First-principles data

Sc2RhCu (space group Fm-3m)
functional: PET-OMAD-S (machine-learned potential)
bulk elastic modulus: 115 GPa

TaCo$_{2}$Al$_{5}$ (space group I4/mmm, #139)
functional: GGA-PBEsol
bulk elastic modulus: 157 GPa

TiWMn$_{4}$ (space group P$\bar{3}$m1, #164)
functional: SevenNet-0 (machine-learned potential)
bulk elastic modulus: 247 GPa

Tl2VSCl5 (space group I4mm)
functional: PET-MAD-S 1.6 (machine-learned potential)
bulk elastic modulus: 22 GPa